Calculated properties

Q: What does DFT (r2SCAN) give for Y<sub>4</sub>SiCBi (Cmcm)?
A: The average interband ε₂ between 800 and 2500 nm is 16.

Task: estimate the DFT (r2SCAN) result for Co<sub>12</sub>Y<sub>2</sub>B<sub>7</sub> (P-6).
Answer: magnetic moment 0.10 μB per atom

Q: What does r2SCAN+rVV10 give for C<sub>14</sub>H<sub>13</sub>N<sub>3</sub>O<sub>2</sub> (P-1)?
A: The hole effective mass at 4 degrees from the crystallographic a direction is 9.1 m0 and the hole mass along an axis tilted 4° from [1−1−1] is 23 m0.

Q: What does DFT (r2SCAN) give for In<sub>2</sub>Sc<sub>6</sub>ON (Fm-3m)?
A: The electronic density of states at the Fermi level N(E<sub>F</sub>) is 0.57 per eV per atom.

Q: What does DFT (r2SCAN) give for Ta<sub>2</sub>AmRb<sub>2</sub>O<sub>7</sub> (I4/mmm)?
A: The mean net atomic charge of Rb from Bader analysis is 0.85 e, the mean net atomic charge of Am from Bader analysis is 1.76 e, the mean net atomic charge of Ta from Bader analysis is 2.93 e and the mean net atomic charge of O from Bader analysis is -1.33 e.

Task: estimate the DFT (r2SCAN) result for CuLa<sub>2</sub>Ca (Cmcm).
Answer: mean net atomic charge of Ca from Bader analysis 1.13 e, mean net atomic charge of La from Bader analysis 0.37 e and mean net atomic charge of Cu from Bader analysis -1.86 e

Task: estimate the DFT (r2SCAN) result for ordered PtSn<sub>0.5</sub>Si<sub>0.5</sub> (Pmmn).
Answer: electronic density of states at the Fermi level N(E<sub>F</sub>) 0.31 per eV per atom

Q: What does DFT (r2SCAN) give for NaSnCO<sub>7</sub>P (P2<sub>1</sub>/m)?
A: The density of states effective mass for electrons is 0.70 m0, the effective DOS N<sub>c</sub> (T = 300 K) is 1.5e+19 per cm³, the gap to the next-higher conduction band is 0.88 eV, the effective mass (holes) is 40 m0, the hole DOS mass m<sub>dh</sub> is 30 m0 and the valence band effective density of states N<sub>v</sub> at 300 K is 4.1e+21 per cm³.